{"formula": "Sb2SnTe4", "sg": "R-3m", "case": "two-dimensional structure, 1L", "xc": "r2SCAN+rVV10", "EA [eV]": 4.20}